DFT results

At the r2SCAN+rVV10 level, CuHgPaTe3 (P21/m, monoclinic) shows a mean Bader charge on copper atoms of 0.14 e, a mean Bader charge on mercury atoms of -0.02 e, a mean Bader charge on protactinium atoms of 1.83 e and a mean Bader charge on tellurium atoms of -0.65 e.
At the r²SCAN level, Sr3Ag2Ge3 (Cmcm, orthorhombic) shows an average interband dielectric loss factor ε″ over the 800–2500 nm band of 13.